Calculated properties

formula & space group & system & functional & WF [eV] \\
\hline
tetragonal TiPd$_{2}$(101) slab & I4/mmm & terminated by Pd over Ti & r2SCAN & 4.47 \\